Within r²SCAN+rVV10 shifted to the HSE06 gap, Cd2GeTe4 [I-4] is found to have a refractive index at 589 nm (across c) of 3.92 and a refractive index at 589 nm (along c) of 4.15.
Within r²SCAN, Sr3NiAu [C2/m] is found to have a plasma frequency of 2.48 eV, a rms Fermi velocity of 3.22 ×10⁵ m/s, a resistivity times mean free path of 29.8 ×10⁻¹⁶ Ω m², a lowest plasma frequency of 2.10 eV, a highest plasma frequency of 3.08 eV and a resistivity times mean free path along best axis of 22.6 ×10⁻¹⁶ Ω m².
Within r²SCAN+U+rVV10, Al2FeBr8 [C2/m] is found to have an electron density of states mass of 19 m_e, an effective density of conduction states at 300 K of 2e+21 per cm³, a distance to the next conduction band of its spin of 0.15 eV, a hole mass of 6.3 m_e, a hole density of states mass of 6.3 m_e and an effective density of valence states at 300 K of 3.9e+20 per cm³.
TaPtCu [Imm2] was studied in r²SCAN (remark: metallic, and in good metals electrons carry most of the heat), where its bulk over shear modulus equals 2.55, its longitudinal sound speed equals 4.69 km/s, its transverse sound speed equals 2.38 km/s, its mean sound speed equals 2.67 km/s, its Debye temperature equals 323 K and its minimum lattice thermal conductivity equals 0.87 W/(m K).
Within r²SCAN+U, InCe2KBr8 [P2/m] is found to have a magnetic moment of 0.00 μB per atom.
CoMgAg2F6 [P21/c] was studied in r²SCAN+U, where its electron effective mass equals 0.49 electron masses.
Within r²SCAN, hexagonal Ni7La2 is found to have a log moment slope with log volume of 2.40 and a hydrostatic bulk modulus of 130 GPa.
LaMg2Sb2 [Cmcm] was studied in HSE06, where its computed band gap equals 0.00 eV.
Na4HgAs2 [R-3m] was studied in r²SCAN+rVV10, where its computed least direct gap equals 1.10 eV and its computed band gap with spin-orbit coupling equals 0.85 eV.
ThAlTlS4 [P21/m] was studied in r²SCAN+rVV10, where its energy above hull equals 68 meV/atom, its cohesive energy equals 5.06 eV/atom, its density equals 5.54 g/cm³ and its formation energy with spin-orbit coupling equals -1.502 eV/atom.
FeCo2Si [P4/mmm] was studied in r²SCAN, where its mean interband ε2 from 800 to 2500 nm equals 12.
K3TiO3(NH2) [P-1] was studied in r²SCAN shifted to the HSE06 gap, where its onset of direct absorption at 1 per μm equals 5.91 eV, its computed onset above band gap equals 0.61 eV, its onset of direct absorption at 10 per μm equals 6.12 eV, its direct absorption at 589 nm equals 0.00 per μm and its efficiency of an ideal solar cell 0.5 μm thick by direct absorption equals 0.0 %.
BiIn6Mg [C2/m] was studied in r²SCAN, where its elastic constant (C44) equals 5.7 GPa, its elastic constant (C55) equals 8.7 GPa, its elastic constant (C66) equals 18.1 GPa, its elastic constant (C15) equals 1.7 GPa, its elastic constant (C25) equals 1.2 GPa and its elastic constant (C35) equals 2.7 GPa.
RhBa3C4 [C2/m] was studied in r²SCAN, where its electrons per atom (filled shells, Ba 5p) equals 6.0, its band centre from the Fermi level (filled shells, Ba 5p) equals -14.24 eV, its electrons per atom (filled shells, Rh 4d) equals 8.5, its band centre from the Fermi level (filled shells, Rh 4d) equals -2.29 eV, its electrons per atom (filled shells, C 2p) equals 3.4 and its band centre from the Fermi level (filled shells, C 2p) equals -4.77 eV.
Sn2Ga3RuY3 [P-62m] was studied in r²SCAN, where its wavelength (dip in reflectance) equals 630 nm and its reflectance (dip in reflectance) equals 46 %.
Within r²SCAN+rVV10 shifted to the HSE06 gap, K7O2Cl3 [I4/mmm] is found to have a refractive index at 589 nm (across c) of 1.62 and a refractive index at 589 nm (along c) of 1.63.
YSeO3F [P-1] was studied in r²SCAN shifted to the HSE06 gap, where its onset of direct absorption at 1 per μm equals 5.77 eV, its computed onset above band gap equals 0.07 eV, its onset of direct absorption at 10 per μm equals 6.22 eV, its direct absorption at 589 nm equals 0.00 per μm and its efficiency of an ideal solar cell 0.5 μm thick by direct absorption equals 0.0 %.
Within r²SCAN+rVV10, NbTa2Te6 [C2/m] is found to have a mean interband ε2 from 800 to 2500 nm of 18.
Within r²SCAN, LaPd4Sb2 [P42/mnm] is found to have a volume of 20.0 Å³ per atom.
Within r²SCAN+rVV10, SnLa6As4 [Cmcm] is found to have a states at the Fermi level of 0.33 per eV per atom.
Al2La5Ge2 [Cmce] was studied in r²SCAN, where its nearest neighbours (Al–Al) equals 2.60 Å and its nearest neighbours (La–Ge) equals 3.12 Å.
C14H12BrNO2 [Pc] was studied in r²SCAN+rVV10, where its energy above hull equals 265 meV/atom, its cohesive energy equals 5.04 eV/atom and its density equals 1.72 g/cm³.
SrTl2Te2 [R-3m] was studied in r²SCAN+rVV10, where its mean Bader charge (Tl) equals 0.37 e, its mean Bader charge (Sr) equals 1.47 e and its mean Bader charge (Te) equals -1.11 e.
Within r²SCAN, YAg2Sn [Pmmn] is found to have an electrons per atom (filled shells, Y 4d) of 2.1, a band centre from the Fermi level (filled shells, Y 4d) of -2.16 eV, an electrons per atom (filled shells, Ag 4d) of 9.8, a band centre from the Fermi level (filled shells, Ag 4d) of -5.11 eV, an electrons per atom (filled shells, Sn 5s) of 1.4 and a band centre from the Fermi level (filled shells, Sn 5s) of -7.85 eV.